DFT results

PBE+D3(BJ) gives a 2D sheet of monoclinic W<sub>3</sub>S<sub>4</sub>Se<sub>2</sub> (Cm) (1L nanosheet) a mean distance to the nearest neighbour of 2.437 Å, a height between the outermost atoms of 3.325 Å, a lattice constant a of 3.199 Å and a lattice constant b of 16.61 Å.

HSE06@PBE predicts that the (010) surface of monoclinic BeCd<sub>4</sub>Se<sub>2</sub>Te<sub>3</sub> (Cm) (slab thickness = 6.5 Å) has an electron affinity of 3.63 eV.